DFT results

With LDA, we obtain for GaAl$_2$ (001) in I4/mmm (17.6 Å film) a density of states within about 0.2 eV of the Fermi level of 0.402 states/eV per atom.